r²SCAN predicts that Y3Ru2Si3 (Cmcm, #63) has an optical absorption per unit volume of a small spherical particle in water between 400 and 700 nm of 14 μm²/μm³ and an optical absorption per unit volume of a small spherical particle in water between 700 and 1350 nm of 5.8 μm²/μm³.
r²SCAN predicts that BaCaMg (P4/nmm, #129) has an optical absorption per unit volume of a small spherical particle in water between 400 and 700 nm of 63 μm²/μm³ and an optical absorption per unit volume of a small spherical particle in water between 700 and 1350 nm of 7.3 μm²/μm³.
r²SCAN gives Mg2IrPt (P4/mmm) an optical absorption per unit volume of a small spherical particle in water between 400 and 700 nm of 22 μm²/μm³ and an optical absorption per unit volume of a small spherical particle in water between 700 and 1350 nm of 4.0 μm²/μm³.
r²SCAN gives YZnAl2 (Cmcm, #63) an optical absorption per unit volume of a small spherical particle in water between 400 and 700 nm of 11 μm²/μm³ and an optical absorption per unit volume of a small spherical particle in water between 700 and 1350 nm of 5.1 μm²/μm³.
r²SCAN gives Ti4Ga3 (P6_3/m, #176) an optical absorption per unit volume of a small spherical particle in water between 400 and 700 nm of 12 μm²/μm³ and an optical absorption per unit volume of a small spherical particle in water between 700 and 1350 nm of 4.5 μm²/μm³.
r²SCAN predicts that PdTe (R3m, #160) has an optical absorption per unit volume of a small spherical particle in water between 400 and 700 nm of 23 μm²/μm³ and an optical absorption per unit volume of a small spherical particle in water between 700 and 1350 nm of 4.6 μm²/μm³.
r²SCAN gives RhZn7 (Fm-3m, #225) an optical absorption per unit volume of a small spherical particle in water between 400 and 700 nm of 13 μm²/μm³ and an optical absorption per unit volume of a small spherical particle in water between 700 and 1350 nm of 5.0 μm²/μm³.
r²SCAN predicts that ScHf2AgN (P4/mmm, #123) has an optical absorption per unit volume of a small spherical particle in water between 400 and 700 nm of 13 μm²/μm³ and an optical absorption per unit volume of a small spherical particle in water between 700 and 1350 nm of 4.9 μm²/μm³.
r²SCAN gives Pd2PtSb (F-43m) an optical absorption per unit volume of a small spherical particle in water between 400 and 700 nm of 25 μm²/μm³ and an optical absorption per unit volume of a small spherical particle in water between 700 and 1350 nm of 5.4 μm²/μm³.
r²SCAN predicts that Ba2Mg3ZnGe4 (P-4m2, #115) has an optical absorption per unit volume of a small spherical particle in water between 400 and 700 nm of 11 μm²/μm³ and an optical absorption per unit volume of a small spherical particle in water between 700 and 1350 nm of 9.0 μm²/μm³.
r²SCAN predicts that Pd12AgBi3 (P4/mmm) has an optical absorption per unit volume of a small spherical particle in water between 400 and 700 nm of 13 μm²/μm³ and an optical absorption per unit volume of a small spherical particle in water between 700 and 1350 nm of 3.1 μm²/μm³.
r²SCAN+rVV10 gives La6TeSe3S2 (C2/m, #12) an optical absorption per unit volume of a small spherical particle in water between 400 and 700 nm of 33 μm²/μm³ and an optical absorption per unit volume of a small spherical particle in water between 700 and 1350 nm of 17 μm²/μm³.